Within r2SCAN ΔSCF on HSE06 geometries, an added Al atom (bonded to 3 N at 1.75 to 1.81 Å; 1.8 Å into the amorphous Si3N4 from the interface) at a Si dangling bond (backed by three N) with Al in place of the Si (charge 0; 1.8 Å into the amorphous Si3N4 from the interface) in a stack of SiO2-on-Si3N4 structure (remark: atoms' shifts narrowly missed their lab check; one small model of the interface) is found to have an Al 2p peak position (binding energy, amorphous Si3N4 VBM at zero, calibrated to one experimental peak) of 73.72 eV.

Within r2SCAN, Rh at the (10-12)[1-210] symmetric tilt grain boundary of hcp Ru (replacing Ru at the most open boundary site, coverage of one solute atom per 0.69 nm²) (remark: this method missed its lab check) is found to have a dopant or impurity segregation energy, bulk Ru substitutional site as zero (negative if trapped) of -0.09 eV.

Within r2SCAN, a vacant Si site next to O in an interstitial position in zinc blende SiGe (ordered-alloy cell, N↑ − N↓ equivalent to 0 μB with defect charge 0 and 1 μB with defect charge -1) (remark: the same atoms are lower as another defect; this method missed its lab check) is found to have a (0/1−) CTL above the VBM of 0.33 eV and a (0/1−) CTL below the CBM of 0.45 eV.

The reaction O-Hf(NMe2)3* + H2O → O-Hf(NMe2)2(OH)* + HNMe2 (co-reactant's ligand exchange; following O-H* + Hf(NMe2)4 → O-Hf(NMe2)3* + HNMe2; the grafted Hf is bonded to one O and one OH of the surface) on amorphous Ta2O5 with 4.7 OH per nm² (1.27 nm² cell) was studied in r2SCAN+rVV10 (remark: this method missed its lab check on barriers; a barrierless path may exist; a lower path may exist; one patch of a glass that a learned potential made; the starting surface has a lower form), where its activation energy from the adsorbed state equals 0.01 eV and its transition-state energy relative to the separated reactants equals -0.78 eV.

Within RPBE, Ti at the Σ9 (114)[1-10] symmetric tilt grain boundary in fcc Rh (one solute atom per 1.23 nm²) (remark: the same calculation in r2SCAN missed its lab check) is found to have a solute binding energy at the most stable site relative to a substitutional site in bulk Rh, negative if bound of -0.28 eV.

Within r2SCAN molecular dynamics, one impact of a neutral 50 eV Ar atom on α-cristobalite SiO2(101) with 4.9 single silanols per nm² (incident along the normal, on a line that passes 0.60 Å from H 0.1 Å above the top and 1.31 Å from O 0.3 Å below the top, slab at 0 K, depths below the host's highest atom, negative above it) (remark: the total energy wasn't well conserved; one trajectory, not a mean) is found to have a net potential-energy increase ΔE_p after 28.9 fs of 8.72 eV, a net potential-energy increase ΔE_p after 34.8 fs of 11.39 eV, a net potential-energy increase ΔE_p after 53.6 fs of 17.40 eV, a net potential-energy increase ΔE_p after 74.9 fs of 27.09 eV, a net potential-energy increase ΔE_p after 167.1 fs of 19.67 eV and a net potential-energy increase ΔE_p after 272 fs of 16.67 eV.

Within LDA, a bilayer of H-MoSTe (S-Mo-Te from the bottom) on H-MoSTe (Te-Mo-S from the bottom) in AbA AbA stacking (stacking notation starts at the bottom, capitals mark anions) (remark: not checked against measurements; rough, as the gap is nearly or fully closed) is found to have an energy measured from that of the AbA BcB registry of 88.69 meV per unit cell and an interlayer gap Δz between the interfacial atomic planes of 3.577 angstrom.

Within HSE06 on r2SCAN geometries, an In atom (bonded to 7 O at 2.12 to 2.52 Å) in amorphous oxide with a metal composition of In:Ga:Zn = 2:3:1 (quenched structure 8, no defects) (remark: such values missed their lab check, which had only other elements; a learned potential made the glass) is found to have an indium-115 quadrupolar coupling C_Q of 152 MHz.

Within HSE06 on r2SCAN+rVV10 geometries, HfO2 (polar orthorhombic Pca2₁) doped with Mg on 6.25% of the cation sublattice and charge-balanced by vacancies on 3.12% of O sites ((111) layer under equibiaxial strain of -2%, one Hf30Mg2O62 special quasi-random cell, domain-wall-free switching through Pbcm with oxygen displaced across the cation layers) (remark: not checked against measurements) is found to have an activation barrier for ferroelectric switching of 174.4 meV per formula unit.

the dissociation of adsorbed SiH3N(CH3)2 into adsorbed SiH2N(CH3)2 and H on Cl-covered, Si-terminated tetragonal MoSi2(112) (8.1 Cl nm⁻²) (slab cell with a surface area of 1.24 nm²) was studied in rev-vdW-DF2 (remark: the layer has a lower arrangement that the search missed; the saddle has no imaginary mode on a rigid slab; the surface itself rearranges; may include a further rebuilding of the surface), where its d_TS(Si-H), breaking bond equals 2.74 angstrom, its net atomic Bader charges summed over the adsorbate in the transition state equals -0.22 e and its zero-point energy correction to the forward activation energy equals 0.00 eV.

SiFI2 adsorbed on Si-terminated Mo5Si3(110) was studied in optB88-vdW//rev-vdW-DF2 (remark: the same calculation in rev-vdW-DF2 missed its lab check), where its E_form using HF, SiH4, HI and H2 gases as references equals -4.12 eV.

An O atom (bonded to 3 Al at 1.77 to 2.09 Å; 0.4 Å into the amorphous Al2O3 from the interface) in a stack of amorphous Al2O3 on amorphous In3GaZn2O8 was studied in HSE06 ΔSCF (remark: atoms' shifts narrowly missed their lab check; one small model of the interface), where its O 1s CLS vs. mean BE inside a-Al2O3 equals -0.02 eV.

Within r2SCAN, a Ga atom (bonded to 4 O; 3.30 Å from the defect) at interstitial H (charge +1; as a hydroxyl; nearest metals Zn at 2.4 Å, Ga at 2.5 Å, Ga at 2.5 Å, In at 2.7 Å and In at 2.8 Å) in amorphous In-Ga-Zn oxide (In:Ga:Zn = 1:4:1) (remark: not checked against measurements; a learned potential made the glass; without the cell's charged background, about 0.2 eV higher per unit of positive charge; with the core hole its sign may differ) is found to have an initial-state Ga 1s core-level binding energy shift relative to the Ga average in the defect-free film of -0.48 eV and an initial-state gallium 1s core-electron binding energy minus that of the same atom without the defect of 0.11 eV.

Within ωB97M-V/SMD//B3LYP-D4, the intermediate in the aqueous cleavage of the Si-N bond of Si(NHSiH3)2(OH)-NHSiH3 (a cluster model of silicon nitride) by water (helped by acetic acid) (3 further explicit waters, etchant at 1 mol/L, associative path; at this point: adduct) is found to have a WBI(Si–N_leaving) of 0.39, an IAO net charge q(Si) of the central atom of 1.75 e and an intrinsic atomic orbital (IAO) charge of the departing nitrogen of -0.94 e.

Within TASK on r2SCAN geometries, AlAs (F-43m) with a substitutional selenium concentration of 1.4×10²¹ cm⁻³ (6.25% of the arsenic sublattice) (neutral dopants arranged periodically, fixed undoped r2SCAN cell, without spin-orbit interaction) (remark: not checked against measurements) is found to have a Fermi level relative to the conduction band minimum of the undoped host at the same electron concentration with a jellium background of 0.542 eV.

Within HSE06, an In substitutional next to Cr in an interstitial position in diamond cubic elemental silicon (space group Fd-3m) (charge +1, spin 2, about Cs symmetry, nucleus: In with 4 Si at 2.45 to 2.68 Å and 1 Cr at 2.61 Å, part of the defect, 2.61 Å from the atom with the most spin) (remark: rough, as it's sensitive to the k-mesh; the isotropic part lacks core polarization) is found to have a ¹¹⁵In hyperfine A-tensor eigenvalue with the smallest absolute value of -1.44 MHz, an intermediate-magnitude principal value of the ¹¹⁵In hyperfine tensor of -13.2 MHz and an A(¹¹⁵In) principal value (largest in magnitude) of -42.1 MHz.

Si–N bond scission by water in the aqueous phase for silicon oxynitride modeled as the Si(OSiH3)(NH2)2-NHSiH3 cluster (3 additional explicit water molecules, pure water, associative pathway, not the lowest one found) was studied in r2SCAN-D4/SMD//B3LYP-D4 (remark: this method missed its lab check; ωB97M-V's Si-N barriers are far below those from measured etch rates), where its maximum Gibbs energy rise from the reactants or any minimum to a later transition state at 25 °C equals 67.9 kJ mol⁻¹.

P-4m2 GaAlAs2 doped with 1.4×10²¹ cm⁻³ Cd (12.5% of the Ga sites) (ordered alloy supercell, periodic charge-neutral doping, pristine r2SCAN lattice constants, SOC not included) was studied in TASK on r2SCAN geometries (remark: not checked against measurements), where its valence band edge shift due to doping (lowest split component) equals -0.668 eV, its spectral weight of the lowest VBM-derived level equals 9 %, its energy shift upon doping of the second-lowest component of the split valence band maximum equals 0.188 eV and its second-lowest-sublevel spectral weight of the split valence band edge E_v equals 89 %.

Within r2SCAN, an O atom (bonded to 1 In and 3 Zn; 3.48 Å from the defect) at an O vacancy with one H 3.3 Å away (charge -1; as H on metal; the missing O was bonded to 3 In and 1 Zn; the metals nearest to the vacant site are In at 1.7 Å, In at 2.1 Å, In at 2.5 Å, In at 2.7 Å and Zn at 3.7 Å) in amorphous oxide with a metal composition of In:Ga:Zn = 3:1:2 (remark: not checked against measurements; a learned potential made the glass; it may ionize in a larger cell; metals trap two of the electrons, and in HSE06 such forms are almost never as stable as charge +1; without the cell's charged background, about 0.2 eV higher per unit of positive charge; with the core hole its sign may differ) is found to have an initial-state O 1s core-level binding energy shift relative to the O average in the defect-free film of 0.04 eV and an initial-state oxygen 1s core-electron binding energy minus that of the same atom without the defect of -0.21 eV.

The reaction Te (adatom) + P (top layer) → Te (top layer) + P (adatom) (an adatom's exchange into the top layer) on bare GaP(110) surface (in-plane supercell area 1.25 nm²) was studied in rev-vdW-DF2//r2SCAN+rVV10 (remark: not checked against measurements), where its reaction energy, E(products) − E(reactants) equals 0.45 eV.

Within r2SCAN, an O atom (bonded to 3 Ga and 1 Zn; 2.51 Å from the defect) at an O vacancy (charge 0; the missing O was bonded to 1 Ga and 3 Zn; nearest metals Zn at 1.6 Å, Zn at 1.6 Å, Zn at 1.9 Å, Ga at 2.2 Å and Ga at 3.2 Å) in amorphous Ga-Zn oxide (Ga:Zn = 1:1) (remark: not checked against measurements; a learned potential made the glass; with the core hole its sign may differ) is found to have an initial-state O 1s core-level binding energy shift relative to the O average in the defect-free film of 0.41 eV and an initial-state oxygen 1s core-electron binding energy minus that of the same atom without the defect of 0.29 eV.

An O atom (bonded to 1 Ga and 2 Zn at 1.81 to 1.99 Å) in amorphous gallium zinc oxide with an atomic Ga:Zn ratio of 1:5 (quenched structure 7, no defects) was studied in HSE06 on r2SCAN geometries (remark: such values missed their lab check; a learned potential made the glass), where its NQCC C_Q for ¹⁷O equals 3.98 MHz.

a 4H-decorated Si vacancy near the Si4O5N2/Si(001) interface (distance from interface 1 into the Si: 1.0 Å) was studied in HSE06 (remark: one site in one model; a metastable level; the defect moves or rebonds away from this site; this method missed its lab check), where its thermodynamic charge-state transition energy (+2/+1) from the top of the silicon valence band equals 0.45 eV.

the W(110) surface reaction step Al(CH3)3(s) + WO2Cl2(s) → Al(CH3)3Cl(s) + WO2Cl(s), with (s) denoting an adsorbed surface species was studied in harmonic transition-state theory on r2SCAN+rVV10//rev-vdW-DF2 (remark: the same calculation in rev-vdW-DF2 missed its lab check on barriers; a pose with a barely broken bond is lower; close to its periodic image, so may depend on the cell's size; only an estimate, as no saddle converged; further bonds break past the saddle), where its log10 of the forward rate coefficient in s⁻¹ per surface site at 200 °C, for unit coverages of the reactants equals -6.3, its log10 of the forward rate coefficient in s⁻¹ per surface site at 300 °C, for unit coverages of the reactants equals -2.9 and its log10 of the forward rate coefficient in s⁻¹ per surface site at 400 °C, for unit coverages of the reactants equals -0.5.